Simulation summary

crystal; system; functional; remark; C_Q (e²qQ/h) of ²H [MHz]; asymmetry ηQ of the quadrupole coupling tensor
amorphous InGaZnO4 quenched at 3 K/ps; "H atom (neighbours In at 1.79 Å (which has 3 O), Ga at 1.95 Å (4 O); nearest O at 2.27 and 2.58 Å) at an O vacancy holding one H (charge -1; as H on metal; the missing O was bonded to 3 In; nearest metals In at 1.9 Å, In at 1.9 Å, In at 2.0 Å, Zn at 2.9 Å and Ga at 3.5 Å)"; r2SCAN; "such values missed their lab check, which had only other elements; a learned potential made the glass; metals trap two of the electrons, and in HSE06 such forms are almost never as stable as charge +1; includes a lasting rearrangement of the glass"; 0.052; 0.33